Computed values

According to r2SCAN on r2SCAN+rVV10 geometries, the reaction Si-H + HBr → Si-Br + H2 of one molecule with one Si-H bond in amorphous SiN:H containing 20 at.% hydrogen (modeled as Si44N62H26) (single site chosen for low product energy, bond length: 1.48 Å, attacked Si coordination: 1 H + 3 N, leaving H coordination: 1 Si) (remark: not checked against measurements; the glass is a bond-switching model) has an energy of the molecule beside the bond before it reacts (relative to the free gas and the empty glass) of -0.39 eV.
At the PBE0-D3(BJ) on r2SCAN+rVV10 geometries level, the reaction Si-O + H2 → Si-H + H-O of one molecule with one Si-O bond in porous organosilicate glass (SiCOH) with two methyl groups to three Si (modelled as Si27C18O45H54) (at one 1.62 Å bond picked for a low transition state, with the attacked Si bonded to 3 O and 1 C, and the leaving O to 2 Si at an angle of 136° to the bond) (remark: not checked against measurements; the glass is a bond-switching model) shows an energy of the molecule beside the bond before it reacts (relative to the free gas and the empty glass) of -0.12 eV.
At the rev-vdW-DF2 on r2SCAN+rVV10 geometries level, the reaction Si-C + H2 → Si-H + H-C of one molecule with one Si-C bond in organosilicate glass (SiCOH) with 25% of its bridges as Si-CH2-Si (Si32C16O48H32 model) (for one 1.87 Å Si–C bond selected for low product energy, attacked Si coordinated by 2 O and 2 C, leaving C by 2 H and 2 Si, at 107°, 111° and 116° to the breaking bond) (remark: not checked against measurements; the glass is a bond-switching model) shows an energy of the molecule beside the bond before it reacts (relative to the free gas and the empty glass) of -0.15 eV.
According to rev-vdW-DF2 on r2SCAN+rVV10 geometries, the reaction Si-N + HBr → Si-Br + H-N of one molecule with one Si-N bond in hydrogenated amorphous silicon carbonitride (a-SiCN:H, 39 at.% H, Si36N22C28H54 cell) (one typical site, r(Si–N) = 1.77 Å, CN of attacked Si = 1 N + 3 C, CN of leaving N = 3 Si, θ(Si–N–Si) = 113°, 119° from the reacting bond) (remark: not checked against measurements; the glass is a bond-switching model; the molecule is no longer intact at the start) has an energy of the molecule beside the bond before it reacts (relative to the free gas and the empty glass) of -0.48 eV.